Task: estimate the r²SCAN+rVV10 result for a Cl atom (in Cl3Hf; bonded to Hf; Cl-Hf 2.33 Å; one of 2 alike) of the adsorbed product of the step HfCl4 → HfCl3* + Cl* on bare InAs(110) surface (coverage 0.64 per nm²) (remark: the product may have lower forms).
Answer: height z (z = 0 at the top heavy atom of the adsorbate-free surface) 1.6 Å

Q: What does r²SCAN+rVV10 give for a C atom (bonded to H, 2 C and La; one of 12 alike) of intact adsorbed La(iPrCp)3 on (101) face of alpha-cristobalite SiO₂ carrying 4.9 hydroxyls per square nanometre as single silanols (coverage 0.61 per nm²)?
A: The height z (z = 0 at the top heavy atom of the adsorbate-free surface) is 3.2 Å.

Task: estimate the r²SCAN+rVV10 result for an O atom (bonded to Mo, and to Si of the surface; O-Mo 1.89 Å, O-surface Si 1.68 Å) of intact adsorbed MoO2Cl2 on p(2×2) asymmetric-dimer reconstruction of clean Si(100) (coverage 0.85 per nm²) (remark: at best metastable, as a reacted form is lower).
Answer: height z (z = 0 at the top heavy atom of the adsorbate-free surface) 1.1 Å

Task: estimate the r²SCAN+rVV10 result for an F atom (bonded to W; F-W 1.83 Å; one of 2 alike) of intact adsorbed WF6 on bare monoclinic ZrO2(-111) (coverage 0.75 per nm²) (remark: at best metastable, as a reacted form is lower).
Answer: height z (z = 0 at the top heavy atom of the adsorbate-free surface) 1.9 Å

Q: What does r²SCAN+rVV10 give for a Cl atom (in Cl4Ta; bonded to Ta, and to In of the surface; Cl-Ta 2.85 Å, Cl-surface In 2.52 Å) of reacted TaCl5 (split into Cl4Ta (on In and O) and Cl (on In)) on clean (111) facet of bixbyite-structured In₂O₃ (coverage 0.56 per nm²) (remark: other products may be lower)?
A: The height z (z = 0 at the top heavy atom of the adsorbate-free surface) is 1.4 Å.